Simulation summary

r2SCAN+rVV10 run on C30H32N6NiO4P2S4 [P-1] finished: C11 = 16.8 GPa, C12 = 2.3 GPa, C13 = 10.0 GPa, C22 = 18.9 GPa, C23 = 10.0 GPa, C33 = 38.3 GPa
DFT-r2SCAN run on Ca5Si2P [I4/mcm] finished: G = 33.8 GPa, tensile modulus = 81.4 GPa, ν = 0.20, ρ_calc = 2.32 g/cm3, inverse volume compressibility = 45.0 GPa, elastic anisotropy index Aᵁ = 0.27
r2SCAN+U run on Al2FeCa2Si3O13 [P21/m] finished: iron 3d occupation number per atom = 5.6, centroid of the occupied Fe 3d PDOS (E_VBM = 0) = -5.77 eV, aluminum 3p occupation number per atom = 0.6, centroid of the occupied Al 3p PDOS (E_VBM = 0) = -4.46 eV, silicon 3p occupation number per atom = 0.9, centroid of the occupied Si 3p PDOS (E_VBM = 0) = -4.62 eV
r2SCAN+rVV10 run on NbKCsSeS2 [P-1] finished: electron band mass = 1.80 mₑ
DFT-r2SCAN run on FePd4Cu [Cmmm] finished: Fe-site V_zz = -2.13 ×10²¹ V/m², Fe-site field-gradient asymmetry parameter = 0.67, Cu-site V_zz = -2.08 ×10²¹ V/m², Cu-site field-gradient asymmetry parameter = 0.27, abs(C_Q) for Cu = 11.1 MHz, highest Cu NQR frequency = 5.60 MHz
r2SCAN+rVV10 run on C4H8Cl3MnN [Cmc21] finished: largest spin magnetic moment in an atom-centered sphere = 4.41 μ_B, avg. spin splitting (VBM − 1 eV to VBM) = 0.001 eV, mean spin-splitting energy over the first 1 eV of the unoccupied bands = 0.003 eV, energy by which the best altermagnetic configuration is favored over the best non-altermagnetic one = -0.1 meV per magnetic atom
r2SCAN+U run on CoAg2CaF6 [P21/c] finished: C11 = 112 GPa, C12 = 77.5 GPa, C13 = 63.9 GPa, C22 = 116 GPa, C23 = 58.1 GPa, C33 = 118 GPa
DFT-r2SCAN run on ZnCuNi2Sc4 [R-3m] finished: Ni-site V_zz = 0.02 ×10²¹ V/m², Cu-site V_zz = 0.25 ×10²¹ V/m², Cu-site field-gradient asymmetry parameter = 0.00, abs(C_Q) for Cu = 1.35 MHz, highest Cu NQR frequency = 0.676 MHz, Zn-site V_zz = -0.54 ×10²¹ V/m²
DFT-r2SCAN run on Y8CuSe4S3 [R-3m] finished: E_form = -1.9 eV per atom
DFT-r2SCAN run on Pt12MnCr3 [P4/mmm] finished: C11 = 327 GPa, C12 = 187 GPa, C13 = 189 GPa, C33 = 324 GPa, C44 = 114 GPa, C66 = 111 GPa
DFT-r2SCAN run on CeBeGeH [P4/nmm] finished: cell volume per atom = 15 A^3/atom
r2SCAN+rVV10 run on ThSe2Cl2 [C2/m] finished: C11 = 42.7 GPa, C12 = 26.3 GPa, C13 = 8.9 GPa, C22 = 55.4 GPa, C23 = 9.8 GPa, C33 = 23.3 GPa